{"compound": "AgBC4N4", "space_group": "P-43m", "system": "-2% uniaxial strain along [001]", "method": "PBEsol", "computed smallest direct gap [eV]": 4.227}
{"compound": "monoclinic CaHfSi2O7", "space_group": "No. 5", "method": "PBEsol", "remark": "without LO-TO splitting", "highest zone-center phonon [cm⁻¹]": 1011}
{"compound": "orthorhombic zirconium molybdenum nickel silicide (ZrMoNiSi3)", "space_group": "No. 38", "method": "HSEsol", "volume [Å³ per atom]": 14.5}
{"compound": "orthorhombic cadmium mercury zinc telluride (CdHgZn3Te5)", "space_group": "No. 44", "method": "Stillinger-Weber (force field)", "shear modulus (Hill average) [GPa]": 18.66, "Young's modulus (Hill average) [GPa]": 49.59, "Poisson's ratio (Hill average)": 0.329, "longitudinal speed of sound in a polycrystal [km/s]": 3.419, "transverse speed of sound in a polycrystal [km/s]": 1.728, "elastic Debye temperature [K]": 184.6}
{"compound": "trigonal Cu-Rh compound CuRh2", "space_group": "No. 164", "system": "on the lattice of IrRh2", "method": "rev-vdW-DF2", "density of states within about 0.2 eV of the Fermi level [states/eV per atom]": 1.270, "mean Fermi velocity [10⁵ m/s]": 3.560}
{"compound": "monoclinic magnesium tantalum niobium nitride (Mg4TaNbN6)", "space_group": "No. 8", "system": "at 10 GPa", "method": "r²SCAN", "remark": "without LO-TO splitting", "highest zone-center phonon [cm⁻¹]": 862}
{"compound": "MgZnTl2F6", "space_group": "Fm-3m", "method": "HSE06", "computed band gap [eV]": 5.16}
{"compound": "orthorhombic Ti-Ru-Pt-Al compound TiRu2PtAl2", "space_group": "No. 65", "method": "PBEsol", "remark": "without LO-TO splitting", "highest zone-center phonon [cm⁻¹]": 350}